Computed values

Formula & Symmetry & Case & Theory & Remark & Result \\
\hline
one Rh atom on free-standing graphene with a six-atom hole (one ring) & - & - & r2SCAN+rVV10 & this method missed its lab check & E$_{ads}$ at the most favorable site, referenced to the isolated atom, positive for binding 7.12 eV; ΔE at the most stable site vs. bulk Rh -1.33 eV; relative energy of the deepest site (zero: adatom on pristine sheet) -5.73 eV \\
CrO$_2$⁺ formation via neutral loss of OH from CrO$_2$(OH)⁺ in the gas phase & - & - & ωB97M-V//ωB97X-D3(BJ) & not checked against measurements; the double hybrid and the other functionals disagree; unsure, as CCSD(T) disagrees & ΔE of dissociation at 0 K 3.27 eV \\
Ti(NH)Br$_2$ adsorbed on TiN(100) exposing both N and Ti atoms & - & - & optB88-vdW//rev-vdW-DF2 & the same calculation in rev-vdW-DF2 missed its lab check & formation energy (reference phases: Ti(s), HBr(g), NH$_3$(g), H$_2$(g)) -5.54 eV \\
gas-phase ion-pair formation e⁻ + RuCp(allyl)(CO) → Ru(allyl)(CO)⁺ + Cp⁻ + e⁻ & - & - & B2GP-PLYP-D3(BJ)//ωB97X-D3(BJ) & not checked against measurements & thermochemical threshold at 0 K 9.81 eV \\
InGaZnO$_4$ in the amorphous phase & - & H atom (neighbours In at 1.87 Å (which has 5 O), Ga at 1.87 Å (4 O); nearest O at 2.49 and 2.68 Å) at interstitial H (charge -1; as H on metal; nearest metals Ga at 1.9 Å, In at 1.9 Å, Ga at 3.2 Å, Ga at 3.2 Å and Ga at 3.4 Å) & HSE06 on r2SCAN geometries & such values missed their lab check, which had only other elements; a learned potential made the glass; usually not the lowest form at this charge; includes a lasting rearrangement of the glass & quadrupolar coupling C_Q(²H) 0.054 MHz; η (EFG) 0.23 \\
N vacancy with added F near the interface of SiO2 on the polar faces of GaN & - & 1.3 Å into the GaN from its (0001) gallium-face interface with SiO$_2$ (interface 1) & HISS & one site in one model; shallow levels aren't counted; its depth differs with its charge & stable defect charge at E$_F$ − E$_V$ = 0, with E$_V$ that of GaN 2 e; favored charge state under n-type-limit conditions, E$_F$ = E$_C$ of GaN 0.00 e \\
4H-SiC(0001), with one OH on each top Si atom & - & N atom (in C8H26N4Zr; bonded to 2 C and Zr; one of 2 alike) of reacted Zr(NMe2)4 (turned into C8H26N4Zr (with H2 from the slab, on O)), coverage 1.02 per nm² & r2SCAN+rVV10 & an idealized termination; other products may be lower & nitrogen–carbon bond length 1.45 angstrom; nitrogen–zirconium bond length 2.07 angstrom; height above the topmost non-hydrogen atom of the adsorbate-free surface 3.2 angstrom \\
reaction Mo((CH3)3CNH)((CH3)3CN)(NH)* → Mo((CH3)3CN)(NH)* + (CH3)3CNH* on Mo/N-terminated β-Mo2N(001) & - & - & harmonic transition-state theory on optB88-vdW//rev-vdW-DF2 & the same calculation in rev-vdW-DF2 missed its lab check on barriers; the program warned about an electronic state & lg(k$_{fwd}$/s⁻¹) at 200 °C 6.9; lg(k$_{fwd}$/s⁻¹) at 300 °C 7.9; lg(k$_{fwd}$/s⁻¹) at 400 °C 8.6; log10 of the backward rate constant in site⁻¹ s⁻¹ at 300 °C and unit coverages 8.3 \\
InGaZnO4 (R3m) with Nb on 11.1% of the In sites (1.4×10²¹ cm⁻³) & - & crystal with Ga and Zn in separate layers, periodic array of neutral dopants, at the undoped r2SCAN lattice, site symmetry m, no spin-orbit coupling & LAK on r2SCAN geometries & not checked against measurements; another form is close in energy, and other methods may prefer it & total magnetization per dopant atom 1.01 μB; local magnetic moment of Nb 0.79 μB; magnetic moment on the atoms neighboring Nb 0.00 μB \\
gas-phase reaction Rh(EtCp)(cod) → Rh(CH3)(cod) + cyclo[C(CH2)CHCHCHCH] & - & cod: 1,5-cyclooctadiene & PBE0-D3(BJ) & a bond opens before this saddle, over an unknown barrier & transition-state imaginary frequency, given as a positive number 369 1/cm; C···C distance in the TS, breaking bond 2.01 angstrom; length of the breaking Rh-C bond in the transition state 2.928 angstrom; Rh-C separation at the saddle point for the nascent bond 2.264 angstrom \\
AlN(10$\bar{1}$0) (clean surface) & - & C atom (in CH3Ga; bonded to 3 H and Ga) of reacted GaMe3 (split into CH3Ga (on Al and N) and 2 × CH3 (on Al)), surface coverage 1.08 nm⁻² & PBEsol ΔSCF on r2SCAN+rVV10 geometries & not checked against measurements; other products may be lower & shift in carbon 1s binding energy from that of carbon bonded to 3 H and Ga in trimethylgallium vapour -0.10 eV \\
reaction HiPr-amd* → iPr-amd* + H* on Co/Si-terminated CoSi2(110) & - & HiPr-amd: N,N'-diisopropylacetamidine, iPr-amd: N,N'-diisopropylacetamidinate & harmonic transition-state theory on RPBE//rev-vdW-DF2 & - & log10 of the backward rate constant in site⁻¹ s⁻¹ at 300 °C and unit coverages 5.6; log10 of the reaction probability per gas-surface collision at 300 °C -14.2 \\
beta-Si3N4 & P63/m & Pb on Si's site, charge -2 & DFT-r2SCAN & - & mean Bader charge on 3 N atoms at 1.9 Å from the defect centre -2.13 e; Bader charge on a single N atom at 2.8 Å from the defect centre -2.20 e; mean Bader charge on 4 Si atoms at 2.9 Å from the defect centre 3.08 e; Bader charge on a single N atom at 2.9 Å from the defect centre -2.30 e; mean Bader charge on 2 Si atoms at 3.0 Å from the defect centre 3.08 e; mean Bader charge on 2 N atoms at 3.5 Å from the defect centre -2.31 e \\
amorphous HfO$_2$ with 6.7×10¹⁴ OH/cm² & - & reaction O-[C4H12NSi]* + HfCp(OMe)3 → O-Hf(C5H5)(OMe)2* + [C4H12NSi]OMe (HfCp(OMe)3 = (cyclopentadienyl)trimethoxohafnium) at a full inhibitor layer of bis(dimethylamino)dimethylsilane (bound by SiMe2(NMe2)2 + H* → SiC4H12N* + C2H7N; 1.7 per nm²), less one molecule per cell,, supercell area of 1.19 nm² & r2SCAN+rVV10 & one patch of a glass that a learned potential made & TS Si···O distance, shorter reacting contact 1.78 angstrom; longer active Si-O distance in the transition state 2.25 angstrom; TS Hf···O distance, shorter reacting contact 2.08 angstrom; longer active Hf-O distance in the transition state 2.21 angstrom \\
clean (0001) surface of ruthenium in comparison with amorphous HfO$_2$ bearing 6.7 OH per square nanometer & - & initial uptake of bis(ethylcyclopentadienyl)ruthenium after the inhibitor butanal (100 Pa; a layer with a one-molecule gap in each cell wherever it stays), precursor gas at 10 Pa & transition-state theory on r2SCAN+rVV10 (no better than guessing on published processes) & this method missed its lab check on sticking probabilities; first steps on ideal surfaces, not a film's selectivity; one patch of a glass that a learned potential made; this approach missed its lab check on selectivity; uptake on HfO2 is rough; uptake on Ru(0001) may be too high & log10 of the ratio of the uptake rate on Ru(0001) to that on HfO$_2$ at 250 °C 13.0; log10 of the ratio of the uptake rate on Ru(0001) to that on HfO$_2$ at 350 °C 11.7 \\
alpha-Al2O3 & R-3c & Si on Al's site, charge 0, spin 1/2, about C3 symmetry, nucleus: O with 4 Al at 1.86 to 1.98 Å, 4.15 Å from the atom with the most spin, mean of 3 alike & DFT-HSE06 & this charge is never the stable one & l = 1 component of the spin population in the atom's PAW sphere 0.002 electrons \\